First-principles data

LaMgTe2 [#38] was studied in r2SCAN+rVV10, where its D(EF) with spin-orbit interaction equals 0.12 per eV per atom.
Within DFT (r2SCAN), Zr8O3N2 [C2/m] is found to have a plasma energy ħω_p of 1.76 eV, a root-mean-square Fermi velocity of 2.45 ×10⁵ m/s, a ρ0 × λ of 41.5 ×10⁻¹⁶ Ω m², a minimum plasma energy ħω_p of 1.51 eV, a largest principal value of ωp of 2.08 eV and a ρλ product along the best axis of 32.0 ×10⁻¹⁶ Ω m².